* MoSnY<sub>2</sub>O<sub>8</sub> (I-4, tetragonal): DFT-PBEsol calculated band gap 2.59 eV
* SnPb<sub>2</sub>MgSe<sub>4</sub> (C2/m, monoclinic): DFT-HSE06 calculated band gap 0.70 eV
* Si<sub>2</sub>GeO<sub>6</sub> (Cc, monoclinic): DFT-HSE06 calculated band gap 6.84 eV
* CoCaOS (Cmc2<sub>1</sub>, orthorhombic), +3% shear strain between [010] and [100]: DFT-HSE06 calculated band gap 3.23 eV